Simulation summary

NiV2Se4 (space group P-3m1) by HSE06 -> theoretical minimum direct energy gap 1.36 eV
CsTaBr6 (space group F-43m) by HSE06 -> theoretical minimum direct energy gap 2.87 eV, theoretical SOC-corrected band gap 2.73 eV, theoretical direct band gap with SOC 2.73 eV